Calculations on PbGaF5 (C2/c) with DFT-r2SCAN yield a density of states effective mass for electrons of 1.1 m_e, an effective density of states for electrons at T = 300 K of 2.9e+19 per cm³, a gap to the next-higher conduction band of 0.52 eV, an effective mass of a hole (m*h) of 4.4 m_e, an effective hole mass for density of states calculations of 7.0 m_e and an effective density of states in the valence band at 300 K of 4.6e+20 per cm³. With DFT-r2SCAN, we obtain for NbPdPt6 (Fmmm) a bandgap calculated with spin–orbit coupling (SOC) of 0.00 eV. Calculations on Cr1 S1 Te1 (P3m1) with r²SCAN+rVV10 yield a mean atoms-in-molecules (AIM) charge on Cr of 1.20 e, a mean atoms-in-molecules (AIM) charge on Te of -0.35 e and a mean atoms-in-molecules (AIM) charge on S of -0.85 e. Calculations on Ba2 Bi1 Cu2 S5 (C2/m) with DFT-r2SCAN yield an ε2^inter(0.5 eV) of 5.4, an ε2^inter(0.75 eV) of 2.8, an ε2^inter(1 eV) of 1.9, an ε2^inter(1.25 eV) of 3.8, an ε2^inter(1.5 eV) of 5.3 and an ε2^inter(2 eV) of 0.56. Calculations on YNbNi (Pmmn) with DFT-r2SCAN yield a nearest-neighbour Nb–Ni distance of 2.55 Å and a nearest-neighbour Y–Ni distance of 2.83 Å. Calculations on Cu1 Ge5 O14 Pb3 (C2/c) with r²SCAN+U yield a formation energy relative to the convex hull of 0.0 meV per atom, a calculated density of 6.67 g/cm^3 and a DFT+SOC formation energy of -1.660 eV atom⁻¹. Calculations on C5H6N2O5 (P-1) with r²SCAN+rVV10 yield a Pugh ratio (K/G) of 2.19, a longitudinal sound velocity of 4.42 km s⁻¹, a transverse speed of sound of 2.35 km s⁻¹, a Debye velocity of 2.63 km s⁻¹, a Debye temperature θD of 380 K and a lower limit of lattice thermal conductivity of 1.2 W m⁻¹ K⁻¹. With r²SCAN+rVV10, we obtain for Au1 Bi1 Mg1 Te3 (P2_1/m) a Vzz(Bi) of -37.2 ×10²¹ V/m², an asymmetry parameter η of the Bi EFG tensor of 0.10, a magnitude of CQ(Bi) of 380 MHz, a highest Bi NQR frequency of 63.3 MHz, a Vzz(Mg) of -2.09 ×10²¹ V/m² and an asymmetry parameter η of the Mg EFG tensor of 0.06. With DFT-r2SCAN, we obtain for Tutton salt Rb2Zn(SeO4)2·6H2O a bulk modulus K of 26 GPa. With DFT-r2SCAN, we obtain for Al1 Pd1 Zn2 (P4/mmm) a mean atoms-in-molecules (AIM) charge on Pd of -1.27 e, a mean atoms-in-molecules (AIM) charge on Zn of -0.04 e and a mean atoms-in-molecules (AIM) charge on Al of 1.36 e. With DFT-r2SCAN, we obtain for Sc2WRu5B2 (P4/mbm) an ε2^inter(0.5 eV) of 28, an ε2^inter(0.75 eV) of 33, an ε2^inter(1 eV) of 22, an ε2^inter(1.25 eV) of 17, an ε2^inter(1.5 eV) of 18 and an ε2^inter(2 eV) of 27. With DFT-r2SCAN, we obtain for Ni2 Rh1 Zr5 (I4/mcm) a reflectivity at 450 nm of 53 %, a reflectivity at 550 nm of 55 %, a reflectivity at 633 nm of 58 % and a reflectivity at 650 nm of 59 %.